{"compound": "SrHfF₆", "space_group": "R3̄m", "method": "DFT (PBEsol)", "remark": "doubtful: the cell is unstable against strain in DFT", "single-crystal elastic constant C11 [GPa]": 82.97, "single-crystal elastic constant C12 [GPa]": 74.02, "single-crystal elastic constant C13 [GPa]": 29.68, "single-crystal elastic constant C33 [GPa]": 99.98, "single-crystal elastic constant C44 [GPa]": 6.29}
{"compound": "CrZrWN₃", "space_group": "P3m1", "method": "PET-OMat-S (machine-learned potential)", "single-crystal elastic constant C11 [GPa]": 477.2, "single-crystal elastic constant C12 [GPa]": 132.0, "single-crystal elastic constant C13 [GPa]": 114.6, "single-crystal elastic constant C33 [GPa]": 537.0, "single-crystal elastic constant C44 [GPa]": -175.4}
{"compound": "TaRuRhGa", "space_group": "F-43m", "method": "PET-OMat-S (machine-learned potential)", "single-crystal elastic constant C11 [GPa]": 114.6, "single-crystal elastic constant C12 [GPa]": 267.4, "single-crystal elastic constant C44 [GPa]": 83.56}
{"compound": "Ti₂RuAl₃", "space_group": "P3m1", "method": "DFT (PBEsol)", "remark": "doubtful: the cell is unstable against strain in DFT", "single-crystal elastic constant C11 [GPa]": 102.2, "single-crystal elastic constant C12 [GPa]": 174.9, "single-crystal elastic constant C13 [GPa]": 70.30, "single-crystal elastic constant C33 [GPa]": 247.4, "single-crystal elastic constant C44 [GPa]": 25.86}
{"compound": "HfPb2", "space_group": "P4/nmm", "method": "DFT (PBEsol)", "remark": "doubtful: the cell is unstable against strain in DFT", "single-crystal elastic constant C11 [GPa]": 95.93, "single-crystal elastic constant C12 [GPa]": 70.98, "single-crystal elastic constant C13 [GPa]": 59.33, "single-crystal elastic constant C33 [GPa]": 107.5, "single-crystal elastic constant C44 [GPa]": -60.47}
{"compound": "MgCeSn", "space_group": "I4/mmm", "method": "SevenNet-l3i5 (machine-learned potential)", "single-crystal elastic constant C11 [GPa]": 81.85, "single-crystal elastic constant C12 [GPa]": 52.13, "single-crystal elastic constant C13 [GPa]": 35.61, "single-crystal elastic constant C33 [GPa]": 91.98, "single-crystal elastic constant C44 [GPa]": -1.47}
{"compound": "CaZn₄Se₅", "space_group": "I4̄m2", "method": "PET-MAD-S 1.6 (machine-learned potential)", "remark": "doubtful: the cell is unstable against strain in DFT", "single-crystal elastic constant C11 [GPa]": 93.01, "single-crystal elastic constant C12 [GPa]": 21.92, "single-crystal elastic constant C13 [GPa]": 43.61, "single-crystal elastic constant C33 [GPa]": 81.59, "single-crystal elastic constant C44 [GPa]": -16.22}
{"compound": "CaAu₂P₄", "space_group": "I4/mmm", "method": "SevenNet-0 (machine-learned potential)", "remark": "doubtful: it relaxed to a cell whose proportions differ from the given one's by over 8%", "single-crystal elastic constant C11 [GPa]": 83.69, "single-crystal elastic constant C12 [GPa]": 67.40, "single-crystal elastic constant C13 [GPa]": 59.47, "single-crystal elastic constant C33 [GPa]": 124.0, "single-crystal elastic constant C44 [GPa]": 6.85}
{"compound": "Pb₂HgSnSe₄", "space_group": "R3̄m", "method": "DFT (PBEsol)", "remark": "doubtful: the cell is unstable against strain in DFT", "single-crystal elastic constant C11 [GPa]": 70.86, "single-crystal elastic constant C12 [GPa]": 58.12, "single-crystal elastic constant C13 [GPa]": 46.67, "single-crystal elastic constant C33 [GPa]": 76.44, "single-crystal elastic constant C44 [GPa]": -2.43}
{"compound": "TiPdGe", "space_group": "P6̄m2", "method": "SevenNet-l3i5 (machine-learned potential)", "single-crystal elastic constant C11 [GPa]": 150.3, "single-crystal elastic constant C12 [GPa]": 208.9, "single-crystal elastic constant C13 [GPa]": 96.76, "single-crystal elastic constant C33 [GPa]": 143.5, "single-crystal elastic constant C44 [GPa]": 42.11}
{"compound": "PtZnAgSb", "space_group": "F4̄3m", "method": "SevenNet-0 (machine-learned potential)", "remark": "doubtful: the cell is unstable against strain in DFT", "single-crystal elastic constant C11 [GPa]": 77.20, "single-crystal elastic constant C12 [GPa]": 114.2, "single-crystal elastic constant C44 [GPa]": -2.40}
{"compound": "PbCrF₆", "space_group": "R3̄", "method": "DFT (r2SCAN)", "remark": "doubtful: the cell isn't fully relaxed", "single-crystal elastic constant C11 [GPa]": 41.24, "single-crystal elastic constant C12 [GPa]": 2.72, "single-crystal elastic constant C13 [GPa]": 13.18, "single-crystal elastic constant C33 [GPa]": 20.24, "single-crystal elastic constant C44 [GPa]": -2.87, "largest on-site spin moment [μB]": 1.730}
{"compound": "ordered PdGe₀.₂Si₀.₈", "space_group": "P4/mmm", "method": "PET-MAD-S 1.6 (machine-learned potential)", "single-crystal elastic constant C11 [GPa]": 159.2, "single-crystal elastic constant C12 [GPa]": 117.5, "single-crystal elastic constant C13 [GPa]": 119.5, "single-crystal elastic constant C33 [GPa]": 172.6, "single-crystal elastic constant C44 [GPa]": -3.46}
{"compound": "Fr₂GeCl₄", "space_group": "I4/mmm", "method": "PET-MAD-S 1.6 (machine-learned potential)", "single-crystal elastic constant C11 [GPa]": 43.53, "single-crystal elastic constant C12 [GPa]": 10.31, "single-crystal elastic constant C13 [GPa]": 12.31, "single-crystal elastic constant C33 [GPa]": 43.96, "single-crystal elastic constant C44 [GPa]": -4.43}
{"compound": "AuCoP", "space_group": "P4/nmm", "method": "PET-OMat-S (machine-learned potential)", "remark": "doubtful: the cell is unstable against strain in DFT", "single-crystal elastic constant C11 [GPa]": 161.4, "single-crystal elastic constant C12 [GPa]": 116.8, "single-crystal elastic constant C13 [GPa]": 105.1, "single-crystal elastic constant C33 [GPa]": 209.8, "single-crystal elastic constant C44 [GPa]": -12.61}
{"compound": "CaZn₃SeTe₃", "space_group": "R3m", "method": "DFT-LDA", "remark": "doubtful: the cell is unstable against strain in DFT", "single-crystal elastic constant C11 [GPa]": 73.92, "single-crystal elastic constant C12 [GPa]": 38.89, "single-crystal elastic constant C13 [GPa]": 31.81, "single-crystal elastic constant C33 [GPa]": 88.77, "single-crystal elastic constant C44 [GPa]": -13.85}